Si-O bond breaking by HF₂⁻(aq) in SiO₂ modeled as a Si(OH)₃-OSi(OH)₂F cluster, with 3 extra explicit water molecules and 1 M etchant, via an associative route other than the lowest route identified / ωB97M-V/C-PCM//B3LYP-D4 (remark: this method missed its lab check) / ΔG‡(25 °C, largest rise from reactants or any earlier minimum): 40.0 kJ mol⁻¹
Si-Ge bond breaking by HF₂⁻(aq) in SiGe modeled as a SiH₂(GeH₃)-GeH₃ cluster, 2 additional explicit H₂O, etchant at 1 mol L⁻¹, associative reaction path / PBE0-D3(BJ)/SMD//B3LYP-D4 (remark: this method missed its lab check; ωB97M-V's barriers for Ge and SiGe are far above those from measured etch rates) / ΔG‡(25 °C, largest rise from reactants or any earlier minimum): 93.2 kJ mol⁻¹ / log10 of the reaction rate per bond in 1/s from the Eyring equation at 25 °C with 1 M etchant: -3.5
aqueous cleavage of the In-O bond of In(OH)2(H2O)-OZn(OH)(H2O)2 (a cluster model of an oxide of In, Ga, Zn or Sn, such as IGZO or ITO) by oxalic acid, 3 additional explicit water molecules, 1 M etchant, pathway in which the metal first binds the incoming group / PBE0-D3(BJ)/SMD//B3LYP-D4 (remark: this method missed its lab check; the metal has fewer neighbors than in many solids, so may react far more easily than its film; the metal may hold too few waters; ωB97M-V's barriers on metals are below measured ones; forms with a further bridge, which can be much lower, were left out) / ΔG‡(25 °C, largest rise from reactants or any earlier minimum): 43.5 kJ mol⁻¹ / log10 of the reaction rate per bond in 1/s from the Eyring equation at 25 °C with 1 M etchant: 5.2
oxidation by aqueous ClO⁻ of the Ge–Ge bond in germanium modeled as a GeH(OH)₂–GeH₃ cluster, reactants plus 3 explicit H2O, etchant conc. 1 M, multistep oxidative route / PBE0-D3(BJ)/SMD//B3LYP-D4 (remark: this method missed its lab check; only the oxidant's O transfer was searched, and its Cl transfer may be much faster; ωB97M-V's barriers for Ge and SiGe are far above those from measured etch rates) / ΔG‡(25 °C, largest rise from reactants or any earlier minimum): 72.7 kJ mol⁻¹ / log10 of the reaction rate per bond in 1/s from the Eyring equation at 25 °C with 1 M etchant: 0.1
Si-O bond breaking by H₂F₃⁻ (aqueous, SiO_xN_y cluster model Si(NH₂)(OH)₂-OSiH₃), 3 additional explicit H₂O, etchant at 1 mol L⁻¹, associative reaction path / ωB97M-V/C-PCM//B3LYP-D4 (remark: this method missed its lab check; probably overstates the barrier, as another protonated group would leave first) / ΔG‡(25 °C, largest rise from reactants or any earlier minimum): 41.6 kJ mol⁻¹ / log10 of the reaction rate per bond in 1/s from the Eyring equation at 25 °C with 1 M etchant: 5.5
Si-Br cleavage reaction between the OH⁻ anion and halogen-etched silicon in aqueous media (cluster model: Si(SiH₃)₃-Br), with 4 extra explicit water molecules and 1 M etchant, via an associative route other than the lowest route identified / PBE0-D3(BJ)/SMD//B3LYP-D4 (remark: this method missed its lab check; rough, as a constrained structure stands in for a saddle) / ΔG‡(25 °C, largest rise from reactants or any earlier minimum): 35.3 kJ mol⁻¹
the aqueous cleavage of the Si-N bond of SiF2-NH in the ring SiF2NH(SiH2NH)3 (a cluster model of silicon nitride) by acid hydrolysis with H3O⁺, 3 further explicit waters, etchant at 1 mol/L, an alternative to the lowest path found, associative path / LC-ωPBE-D3(BJ)/SMD//B3LYP-D4 (remark: this method missed its lab check; a structure keeps a stray imaginary mode; ωB97M-V's Si-N barriers are far below those from measured etch rates) / ΔG‡(25 °C, largest rise from reactants or any earlier minimum): 55.8 kJ mol⁻¹
the aqueous cleavage of the Si-N bond of SiF3-NHSi(CH3)3 (a cluster model of SiCN) by F⁻, 3 further explicit waters, etchant at 1 mol/L, associative path / r²SCAN-D4/SMD//B3LYP-D4 (remark: this method missed its lab check; ωB97M-V's Si-N barriers are far below those from measured etch rates) / ΔG‡(25 °C, largest rise from reactants or any earlier minimum): 37.4 kJ mol⁻¹ / log10 of the reaction rate per bond in 1/s from the Eyring equation at 25 °C with 1 M etchant: 6.2
wet-etch reaction in which aqueous NH₂O⁻ breaks the Si-Si bond of silicon modeled as a SiH(SiH₃)F-SiH₃ cluster, with 3 extra explicit water molecules and 1 M etchant, via an associative route other than the lowest route identified / ωB97M-V/C-PCM//B3LYP-D4 (remark: this method missed its lab check; rough, as a constrained structure stands in for a saddle) / ΔG‡(25 °C, largest rise from reactants or any earlier minimum): 56.5 kJ mol⁻¹
Ge–Si oxidation by H₂O₂(aq) in SiGe modeled as the GeH₂(SiH₃)-SiH₃ cluster, reactants plus 2 explicit H2O, etchant conc. 1 M, multistep oxidative route / PBE0-D3(BJ)/SMD//B3LYP-D4 (remark: this method missed its lab check; ωB97M-V's barriers for Ge and SiGe are far above those from measured etch rates) / ΔG‡(25 °C, largest rise from reactants or any earlier minimum): 125.9 kJ mol⁻¹ / log10 of the reaction rate per bond in 1/s from the Eyring equation at 25 °C with 1 M etchant: -9.3
H₃PO₄-mediated Si–N bond cleavage in the Si(OH)₃-NHSiH₃ cluster model of SiN_x in water, 1 explicit waters beyond the reactants, c(etchant) = 1 mol/L, associative / PBE0-D3(BJ)/SMD//B3LYP-D4 (remark: this method missed its lab check; ωB97M-V's Si-N barriers are far below those from measured etch rates) / ΔG‡(25 °C, largest rise from reactants or any earlier minimum): 32.2 kJ mol⁻¹ / log10 of the reaction rate per bond in 1/s from the Eyring equation at 25 °C with 1 M etchant: 7.2
Ge–Ge bond rupture on H₂O attack in aqueous medium (germanium represented by the cluster Ge(GeH₃)(OH)₂–GeH₃), no added explicit waters, c(etchant) = 1 mol dm⁻³, adduct-free direct pathway / r²SCAN-D4/SMD//B3LYP-D4 (remark: this method missed its lab check; ωB97M-V's barriers for Ge and SiGe are far above those from measured etch rates) / ΔG‡(25 °C, largest rise from reactants or any earlier minimum): 157.4 kJ mol⁻¹ / per-bond log10 TST rate (rate in s⁻¹) in water alone at T = 25 °C: -14.8
aqueous oxidation of the Si-H bond of Si-H at a corner of a ten-atom cage cut from silicon and capped with H, as on a (111) face (a cluster model of silicon) by peracetic acid with HF, 3 extra explicit H2O, preassociated etchant at 1 mol/L, concerted oxidation / PBE0-D3(BJ)/SMD//B3LYP-D4 (remark: this method missed its lab check; another saddle is lower in this method) / ΔG‡(25 °C, largest rise from reactants or any earlier minimum): 114.3 kJ mol⁻¹ / log10 of the per-bond transition state theory rate in s⁻¹ at 25 °C with 1 M preformed etchant complex: -7.2
H₃PO₄-induced splitting of TaO(OH)₂-OTaO(OH)₂ (Ta₂O₅ model cluster) at its Ta–O bond under aqueous conditions, no further explicit waters, etchant at 1 mol/L, an alternative to the lowest path found, a path on which the metal first binds the new group / r²SCAN-D4/SMD//B3LYP-D4 (remark: this method missed its lab check; the metal has fewer neighbors than in many solids, so may react far more easily than its film; the metal may hold too few waters; ωB97M-V's barriers on metals are below measured ones; forms with a further bridge, which can be much lower, were left out) / ΔG‡(25 °C, largest rise from reactants or any earlier minimum): 76.0 kJ mol⁻¹
H₃PO₄-assisted Si-N hydrolysis step in aqueous etching of SiCN (modeled by the SiF₃-NHSi(CH₃)₃ cluster), 3 additional explicit H₂O, etchant at 1 mol L⁻¹, associative reaction path / LC-ωPBE-D3(BJ)/SMD//B3LYP-D4 (remark: this method missed its lab check; ωB97M-V's Si-N barriers are far below those from measured etch rates) / ΔG‡(25 °C, largest rise from reactants or any earlier minimum): 65.4 kJ mol⁻¹ / log10 of the reaction rate per bond in 1/s from the Eyring equation at 25 °C with 1 M etchant: 1.3
Si(OH)F₂-CH₂SiH₃ Si-C bond oxidation by aqueous H₂O₂, cluster model of SiC or SiCO, reactants plus 3 explicit H2O, etchant conc. 1 M, multistep oxidative route / LC-ωPBE-D3(BJ)/SMD//B3LYP-D4 (remark: this method missed its lab check) / ΔG‡(25 °C, largest rise from reactants or any earlier minimum): 159.0 kJ mol⁻¹ / log10 of the reaction rate per bond in 1/s from the Eyring equation at 25 °C with 1 M etchant: -15.1
Si–Si bond cleavage in the silicon cluster model Si(SiH₃)₃-SiH₃ by HF and H₃O⁺ in aqueous solution, 3 further explicit waters, etchant at 1 mol/L, its parts already together, an alternative to the lowest path found, dissociative path / LC-ωPBE-D3(BJ)/SMD//B3LYP-D4 (remark: this method missed its lab check) / ΔG‡(25 °C, largest rise from reactants or any earlier minimum): 196.3 kJ mol⁻¹
aqueous cleavage of the Si-N bond of Si(OPO(OH)2)(OH)2-NHSiH3 (a cluster model of nitride in phosphoric acid) by OH⁻ with N(CH3)4⁺, associative mechanism, 3 additional explicit waters, preformed etchant complex at 1 mol/L / r²SCAN-D4/SMD//B3LYP-D4 (remark: this method missed its lab check; ωB97M-V's Si-N barriers are far below those from measured etch rates) / ΔG‡(25 °C, largest rise from reactants or any earlier minimum): 60.0 kJ mol⁻¹ / log10 of the per-bond transition state theory rate in s⁻¹ at 25 °C with 1 M preformed etchant complex: 2.3
reaction in which the HF₂⁻ anion, accompanied by the NH₄⁺ cation, splits the Si–O bond of Si(CH₃)(OH)₂–OSi(OH)₃ (a cluster model of a low-permittivity organosilicate) in water, 3 extra explicit H2O, [preassociated etchant] = 1 M, associative alternative to the lowest-energy path found / ωB97M-V/C-PCM//B3LYP-D4 (remark: this method missed its lab check) / ΔG‡(25 °C, largest rise from reactants or any earlier minimum): 64.1 kJ mol⁻¹
HF/H₃PO₄ attack on the Si–O bond of Si(NH₂)₂(OH)–OSiH₃ (SiON cluster model) in water, 3 extra explicit H2O, [preassociated etchant] = 1 M, associative alternative to the lowest-energy path found / ωB97M-V/SMD//B3LYP-D4 (remark: this method missed its lab check) / ΔG‡(25 °C, largest rise from reactants or any earlier minimum): 62.1 kJ mol⁻¹
aqueous oxidation of the Ge-H bond of GeH₃-H by H₂O₂ with F⁻, 3 extra explicit H2O, preassociated etchant at 1 mol/L, concerted oxidation / r²SCAN-D4/SMD//B3LYP-D4 (remark: this method missed its lab check; another saddle is lower in this method; ωB97M-V's barriers for Ge and SiGe are far above those from measured etch rates) / ΔG‡(25 °C, largest rise from reactants or any earlier minimum): 129.0 kJ mol⁻¹ / log10 of the per-bond transition state theory rate in s⁻¹ at 25 °C with 1 M preformed etchant complex: -9.8
the aqueous cleavage of the Si-O bond of Si-OH at a corner of the cage Si4O6, whose other corners bear H (a cluster model of SiO2) by HF2⁻, 3 further explicit waters, etchant at 1 mol/L, an alternative to the lowest path found, associative path / LC-ωPBE-D3(BJ)/SMD//B3LYP-D4 (remark: this method missed its lab check) / ΔG‡(25 °C, largest rise from reactants or any earlier minimum): 43.0 kJ mol⁻¹
Si nitride Si-N bond cleavage by OH⁻ (SiF₃-N(SiH₃)₂ cluster, aqueous phase), no added explicit water, 1 mol L⁻¹ etchant, associative reaction path / DLPNO-CCSD(T)/CBS//B3LYP-D4 plus ωB97M-V/SMD solvation (remark: this method missed its lab check; with so few waters the barrier may be far off; ωB97M-V's Si-N barriers are far below those from measured etch rates) / ΔG‡(25 °C, largest rise from reactants or any earlier minimum): 94.7 kJ mol⁻¹ / log10 of the reaction rate per bond in 1/s from the Eyring equation at 25 °C with 1 M etchant: -3.8
Si-O bond breaking by F⁻(aq) in SiO₂ modeled as a SiF₃-OSiH₃ cluster, 1 explicit waters beyond the reactants, c(etchant) = 1 mol/L, associative / ωB97M-V/C-PCM//B3LYP-D4 (remark: this method missed its lab check; with so few waters the barrier may be far off) / Gibbs free energy barrier at 25 °C (largest rise from the reactants or any preceding minimum, including off-path minima): 73.5 kJ mol⁻¹ / log10 of the reaction rate per bond in 1/s from the Eyring equation at 25 °C with 1 M etchant: -0.1